DFT results

When the wet-etch reaction in which aqueous HF cleaves the Si-O bond of Si(OH)₃-OPO(OH)₂ (a molecular model of phosphosilicate glass) (explicit solvation by 3 further H2O, 1 mol dm⁻³ etchant, by an associative mechanism) is calculated with r2SCAN-D4/SMD//B3LYP-D4 (remark: this method missed its lab check), the Gibbs energy of the reactant complex relative to the separated reactants (25 °C) is -23.6 kJ/mol, the Gibbs energy of the first transition state relative to the separated reactants (Si-F forms and H transfer, 25 °C) is 14.5 kJ/mol, the Gibbs energy of the intermediate relative to the separated reactants (adduct, 25 °C) is -27.0 kJ/mol, the Gibbs energy of the second transition state relative to the separated reactants (Si-O breaks, 25 °C) is -12.3 kJ/mol and the Gibbs energy of the product complex relative to the separated reactants (25 °C) is -37.7 kJ/mol.
We ran DFT-r2SCAN on an In atom (bonded to 6 O; 2.69 Å from the defect) at an O vacancy (charge +2; the missing O was bonded to 1 In and 2 Ga; nearest metals Ga at 1.9 Å, Ga at 2.2 Å, In at 2.7 Å, Ga at 3.2 Å and Zn at 3.5 Å) in low-density amorphous InGaZnO₄ (5.24 g/cm³) (remark: not checked against measurements; a learned potential made the glass; without the cell's charged background, about 0.2 eV higher per unit of positive charge; with the core hole its sign may differ) and found that its initial-state In 1s binding-energy shift (relative to its element's mean in the defect-free film) is 0.62 eV and its initial-state In 1s binding-energy shift (relative to the same atom without the defect) is 0.13 eV.